Calculated properties

formula & symmetry & case & functional & remark & result & lab value \\
\hline
Fe4CoPt3 & P4/mmm & - & PBEsol & - & electronic density of states near the Fermi level (within about 0.2 eV) 0.791 states/eV per atom; spin polarization near EF -51.18 %; largest on-site spin moment 2.925 Bohr magnetons & - \\
Hf5Mn4Cu & P4/mmm & - & HISS & doubtful: it relaxed to a cell whose proportions differ from the given one's by over 8% & electronic density of states near the Fermi level (within about 0.2 eV) 0.412 states/eV per atom; spin polarization near EF -20.84 %; largest on-site spin moment 4.442 Bohr magnetons & - \\
La2Ir3NiP4 & P-4m2 & [110]–[001] shear strain: +3.6% & r²SCAN+rVV10 & doubtful: the cells may differ in a second way, such as a distortion that only some of them made, so their differences needn't come from the stated change & electronic density of states near the Fermi level (within about 0.2 eV) 0.541 states/eV per atom & - \\
Hf2Zr2NbN5 & R-3m & in the Hf2Ti2NbN5 lattice & HSE06 & doubtful & electronic density of states near the Fermi level (within about 0.2 eV) 0.246 states/eV per atom & - \\
Cs2Eu2PAs & P4mm & on the lattice of Cs2Ca2PAs & PBEsol & - & electronic density of states near the Fermi level (within about 0.2 eV) 3.171 states/eV per atom; spin polarization near EF 99.97 %; largest on-site spin moment 6.608 Bohr magnetons & - \\
MgZnSSe & P2/m & - & SOGGA11 & - & electronic density of states near the Fermi level (within about 0.2 eV) 0.128 states/eV per atom & - \\
Nb5WCo4 & P4/mmm & under uniaxial strain of +0.75% in the [001] direction & optB86b-vdW & - & electronic density of states near the Fermi level (within about 0.2 eV) 1.159 states/eV per atom & - \\
V2Ni7 & C2/m & in the Ta2Ni7 lattice & BLYP & - & electronic density of states near the Fermi level (within about 0.2 eV) 1.119 states/eV per atom & - \\
TaNb9 & P4/mmm & +1% biaxial strain in the (001) plane & r²SCAN & doubtful: the k-mesh, or the interpolation on it, may be too coarse & electronic density of states near the Fermi level (within about 0.2 eV) 1.539 states/eV per atom & - \\
Ba2PtCoSb2 & P-6m2 & - & PBEsol & - & electronic density of states near the Fermi level (within about 0.2 eV) 1.119 states/eV per atom; spin polarization near EF -53.89 %; Hill-averaged shear modulus GH 24.47 GPa; E_Hill 64.45 GPa; elastic tensor component C11 110.4 GPa; elastic tensor component C12 69.34 GPa & - \\
half-Heusler NiMnSb & F-43m & +1.5% biaxial strain in the (001) plane & WC & - & electronic density of states near the Fermi level (within about 0.2 eV) 0.248 states/eV per atom; average Fermi velocity 8.043 10⁵ m/s; spin polarization near EF 95.84 %; largest on-site spin moment 3.592 Bohr magnetons & unstrained NiMnSb (half-Heusler, F-43m): ordered moment = 3.85 μB (for Mn, spin moment only, XMCD sum rules) \\
MoPd2Cu & I4/mmm & - & r²SCAN & - & electronic density of states near the Fermi level (within about 0.2 eV) 0.753 states/eV per atom; average Fermi velocity 3.113 10⁵ m/s & - \\
S & P41212 & at 4 GPa & vdW-DF-C09 & doubtful & electronic density of states near the Fermi level (within about 0.2 eV) 0.458 states/eV per atom & - \\
Zr4Hg & C2/m & - & PBEsol & - & electronic density of states near the Fermi level (within about 0.2 eV) 1.050 states/eV per atom & - \\
ZnFe2Se4 & C2/m & - & PBEsol+SOC & - & electronic density of states near the Fermi level (within about 0.2 eV) 0.537 states/eV per atom; largest on-site spin moment 1.002 Bohr magnetons; maximum absolute m_orb over all atomic sites 0.033 Bohr magnetons & - \\
ZrTaNb & P3m1 & - & TPSS & - & electronic density of states near the Fermi level (within about 0.2 eV) 1.432 states/eV per atom; average Fermi velocity 2.900 10⁵ m/s & - \\
Ni3Ag2Cu2 & C2/m & in the Pd3Ag2Cu2 lattice & LDA & - & electronic density of states near the Fermi level (within about 0.2 eV) 1.274 states/eV per atom; largest on-site spin moment 0.003 Bohr magnetons & - \\
δ-WC & - & - & MS1 & - & electronic density of states near the Fermi level (within about 0.2 eV) 0.139 states/eV per atom & - \\
CoNiGe2Si2 & R3m & - & r²SCAN & - & electronic density of states near the Fermi level (within about 0.2 eV) 0.189 states/eV per atom & - \\
Mn4N & Pm-3m & +0.8% uniaxial strain along [111] & HSE06 & - & electronic density of states near the Fermi level (within about 0.2 eV) 0.517 states/eV per atom; spin polarization near EF -81.37 %; largest on-site spin moment 4.181 Bohr magnetons & unstrained Mn4N (Pm-3m): ordered moment = 3.9 μB (for Mn, corner Mn site) \\
V3NbFe2 & P4/mmm & - & PBEsol & - & electronic density of states near the Fermi level (within about 0.2 eV) 1.283 states/eV per atom; spin polarization near EF 33.40 %; Hill-averaged shear modulus GH 36.73 GPa; E_Hill 104.1 GPa; elastic tensor component C11 248.8 GPa; elastic tensor component C12 193.0 GPa & - \\
TiRu3Al5 & Imm2 & - & r²SCAN & - & electronic density of states near the Fermi level (within about 0.2 eV) 0.401 states/eV per atom & - \\
Ru4Pt3 & Imm2 & - & vdW-DF-cx & - & electronic density of states near the Fermi level (within about 0.2 eV) 1.073 states/eV per atom & - \\
WPtNi2Ge2 & P4mm & - & r²SCAN+rVV10 & - & electronic density of states near the Fermi level (within about 0.2 eV) 0.654 states/eV per atom & - \\
BaLuFe2O5 & P4/mmm & - & HLE17 & - & electronic density of states near the Fermi level (within about 0.2 eV) 0.178 states/eV per atom; spin polarization near EF -50.69 %; largest on-site spin moment 3.754 Bohr magnetons & - \\
KBiN2 & Fd-3m & - & r²SCAN & - & electronic density of states near the Fermi level (within about 0.2 eV) 0.754 states/eV per atom & - \\
Ta2NiAs & P21/m & +1% biaxial strain in the (100) plane & r²SCAN & - & electronic density of states near the Fermi level (within about 0.2 eV) 0.492 states/eV per atom; E_strain 2.886 meV per atom; avg. in-plane stress (+ = tension) 3.089 GPa & - \\
NpBr4 & I41/amd & - & PBEsol+SOC & doubtful & electronic density of states near the Fermi level (within about 0.2 eV) 0.990 states/eV per atom & - \\
Pt3AgRu4 & P2/m & in the Pt3AgCu4 lattice & PBEsol & - & electronic density of states near the Fermi level (within about 0.2 eV) 1.062 states/eV per atom & - \\
Pd2CuGe & Fm-3m & on the lattice of Pd2CuSn & BEEF-vdW & - & electronic density of states near the Fermi level (within about 0.2 eV) 0.642 states/eV per atom; average Fermi velocity 5.173 10⁵ m/s & - \\
Fe2Pt3Ni2 & I4mm & - & PBEsol & - & electronic density of states near the Fermi level (within about 0.2 eV) 1.079 states/eV per atom; spin polarization near EF -47.30 %; largest on-site spin moment 2.915 Bohr magnetons & - \\
Ir2AgCu3Al2 & R3m & biaxially strained by +2% in the (0001) plane & mBEEF & - & electronic density of states near the Fermi level (within about 0.2 eV) 0.414 states/eV per atom & - \\